First-principles data

compound; case; method; remark; result
alpha-cristobalite SiO2 (101) surface carrying 4.9 × 10¹⁴ single silanols/cm²; band of the O-H stretch of OH bonded to Si (one mode per cell) at the reacting site after the step O-H* + SiMe3(OEt) → O-SiMe2(OEt)* + CH4, simulation cell of 1.6 nm²; DFT-PBEsol; the product may have lower forms; average bond length for the stretching mode 0.977 Å
pristine Mo(110); "band of the Mo-N stretch of N bonded to two C and two Mo (mixed with the skeletal bend at N bonded to two C and two Mo; one mode per cell) at the reacting site after the step NMe2* → MeN=CH2* + H* (earlier: NMe2 is adsorbed alone), simulation cell of 1.1 nm²"; rev-vdW-DF2; the product may have lower forms; average bond length for the stretching mode 2.122 Å
pristine W(110); "band of the W-C stretch of CH bonded to two C and W (mixed with the symmetric W-C stretch of CH bonded to two C and two W; C-C stretch of CH bonded to two C and W; the lower in wavenumber of 2 such; one mode per cell) at the reacting site after the step RuCp2 → Ru(C5H5)* + C5H5*, simulation cell of 1.1 nm²"; DFT-PBEsol; the product may have lower forms; average bond length for the stretching mode 2.132 Å
hydroxylated m-HfO2(-111) surface (OH coverage: 2.3 nm⁻² terminal, 2.3 nm⁻² bridging); "band of the O-H stretch of hydrogen-bonded OH bonded to two Hf (the higher in wavenumber of 2 such; one mode per cell) at the reacting site before the step O-H* + O-MoO2Cl* → (O)2MoO2* + HCl (earlier: MoO2Cl2 binds at O-H and loses Cl as HCl), simulation cell of 1.3 nm²"; DFT-PBEsol; other bonds also changed, which the equation doesn't show; average bond length for the stretching mode 0.983 Å
pristine Ru(0001); band of the W-C stretch of C bonded to O and W (2 modes per cell) at the reacting site after the step W(CO)6 → W(CO)5* + CO*, simulation cell of 1.0 nm²; DFT-PBEsol; the product may have lower forms; average bond length for the stretching mode 2.043 Å
uncovered hexagonal La2O3(0001); band of the symmetric N-C stretch of CH3 bonded to N (one mode per cell) at the reacting site after the step SiMe3(NMe2) → SiMe3* + NMe2*, simulation cell of 1.2 nm²; rev-vdW-DF2; the product may have lower forms; average bond length for the stretching mode 1.455 Å
otherwise H-terminated Si(110); band of the symmetric Ge-B stretch of BH2 bonded to two Ge (one mode per cell) at the reacting site after the step B2H6(g) → BH3* + BH3(g) (at two bonded surface atoms (bare Ge and bare Ge)), simulation cell of 1.3 nm²; r2SCAN+rVV10; the product may have lower forms; "average bond length for the stretching mode 2.187 Å; Cartesian spring constant between the bonded atoms along the internuclear axis 4.9 eV/Å²"
amorphous InGaZnO4 surface with 6.9 OH groups per nm²; "band of the antisymmetric Zn-O stretch of O bonded to Al and two Zn (mixed with the skeletal bend at Al bonded to two Cl and two O; one mode per cell) at the reacting site before the step O-H* + O-AlCl2* → (O)2AlCl* + HCl (earlier: AlCl3 monomer binds at O-H and loses Cl as HCl), simulation cell of 1.2 nm²"; DFT-PBEsol; "one small patch, and a learned potential made the glass; other bonds also changed, which the equation doesn't show"; average bond length for the stretching mode 1.938 Å